Computed values

Formula & Symmetry & Theory & Result \\
\hline
wurtzite beryllium telluride & P63mc & r2SCAN with spin-orbit coupling & coefficient of the k-linear term in the conduction-band-edge spin splitting calculated with r2SCAN 0.16 eV Å; Rashba contribution to the spin texture at the conduction band edge (r2SCAN) 70 %; single-axis share of the spin texture at the conduction band minimum in r²SCAN 96 %; r²SCAN-calculated overall uniaxial share of spin polarisation at the conduction band edge 50 %; valley splitting Δv of the valence band edge at the r²SCAN level 0.000 meV \\
triclinic ReW7CuSr23O48 & P1 & r2SCAN with spin-orbit coupling & coefficient of the k-linear term in the conduction-band-edge spin splitting calculated with r2SCAN 0.03 eV Å; Rashba contribution to the spin texture at the conduction band edge (r2SCAN) 0.00 %; valley splitting Δv of the valence band edge at the r²SCAN level 0.000 meV \\